First-principles data

According to r2SCAN+rVV10, a (331) slab of Li2PtSb (F-43m, no. 216) has an E_surf of 0.91 J/m^2.
At the DFT (PBE) level, a (001) slab of SrRh2P2 (I4/mmm, no. 139) (another cut of the same face) shows an E_surf of 0.72 J/m^2.
At the r2SCAN meta-GGA level, a (110) slab of hafnium oxysulfide (P2_13, no. 198) shows an E_surf of 1.01 J/m^2.
At the r2SCAN+rVV10 level, a (001) slab of KMgH2F (P4/mmm, no. 123) shows an E_surf of 0.61 J/m^2.
At the r2SCAN meta-GGA level, a (211) slab of BaMo3B3 (Pm-3n, no. 223) (remark: perhaps lowered by a distortion) shows an E_surf of 1.04 J/m^2.
At the r2SCAN+rVV10 level, the (10-11) surface of CdSnCl6 (R-3) shows an E_surf of 0.25 J/m^2.
According to r2SCAN+rVV10, a (001) slab of AgPb2Se6 (I4/mcm, no. 140) has an E_surf of 0.40 J/m^2.
At the r2SCAN meta-GGA level, a (10-10) slab of alpha-titanium shows an E_surf of 2.24 J/m^2. As measured, Ti (P63/mmc) has a mean surface energy of 1.7 J/m².
At the r2SCAN meta-GGA level, the (11-22) surface of BaPtAs (P-6m2) shows an E_surf of 0.70 J/m^2.
According to r2SCAN meta-GGA, a (100) slab of Cs2Li5Pt10 (Amm2, no. 38) has an E_surf of 0.32 J/m^2.
At the r2SCAN meta-GGA level, a (0001) slab of ZnGa7Te8 (R3m, no. 160) shows an E_surf of 0.05 J/m^2.
According to DFT (PBE), a (311) slab of LaAu (Fm-3m, no. 225) has an E_surf of 0.75 J/m^2.
According to r2SCAN+rVV10, the (001) surface of HfMoS (P4/nmm) has an E_surf of 0.31 J/m^2.
According to r2SCAN meta-GGA, a (010) slab of KNb2O4 (Pmm2, no. 25) has an E_surf of 0.55 J/m^2.
According to DFT (PBE), the (100) surface of Ca2IrIn (Fm-3m) has an E_surf of 0.29 J/m^2.
At the r2SCAN meta-GGA level, a (0001) slab of hcp osmium shows an E_surf of 3.22 J/m^2.
At the r2SCAN+rVV10 level, a (10-10) slab of potassium antimonide (P6_3/mmc, no. 194) (remark: may be polar) shows an E_surf of 0.45 J/m^2.
According to r2SCAN meta-GGA, a (11-21) slab of SrTaAsS (P6_3mc, no. 186) has an E_surf of 0.73 J/m^2.
At the r2SCAN+rVV10 level, the (001) surface of Cs2Pd3PtSb4 (P2) shows an E_surf of 0.38 J/m^2.
At the r2SCAN+D4 level, a (001) slab of germanium diiodide (Pmmn, no. 59) shows an E_surf of 0.09 J/m^2.
According to DFT (PBE), a (211) slab of K2Au (I4/mcm, no. 140) has an E_surf of 0.13 J/m^2.
According to r2SCAN meta-GGA, a (0001) slab of HfIr2Pt (P-3m1, no. 164) has an E_surf of 2.41 J/m^2.
At the r2SCAN+rVV10 level, a (112) slab of ditantalum silicide (I4/mcm, no. 140) shows an E_surf of 2.95 J/m^2.
According to DFT (PBE), a (110) slab of LaAc3 (Pm-3m, no. 221) has an E_surf of 0.68 J/m^2.
At the r2SCAN+rVV10 level, a (210) slab of Cr3Si-type Ti3Pt shows an E_surf of 2.48 J/m^2.
At the DFT (PBE) level, the (10-14) surface of CaNbN2 (R-3m) shows an E_surf of 0.72 J/m^2.
At the r2SCAN+rVV10 level, a (100) slab of zinc-blende Ge0.5Si0.5 (remark: may be polar) shows an E_surf of 1.47 J/m^2.
At the DFT (PBE) level, a (10-11) slab of iridium monoboride (P6_3/mmc, no. 194) (another cut of the same face) shows an E_surf of 1.96 J/m^2.
At the r2SCAN meta-GGA level, a (001) slab of rhodium(III) oxide (Pbcn, no. 60) shows an E_surf of 1.89 J/m^2.
According to r2SCAN+rVV10, the (0001) surface of ScZr2Po6 (P-31m) has an E_surf of 0.19 J/m^2.
According to r2SCAN+rVV10, the (11-22) surface of LiBaAs (P-6m2) has an E_surf of 0.74 J/m^2.
At the r2SCAN meta-GGA level, a (100) slab of LiPr2Ni2 (P4/mbm, no. 127) (NM calculation) shows an E_surf of 0.95 J/m^2.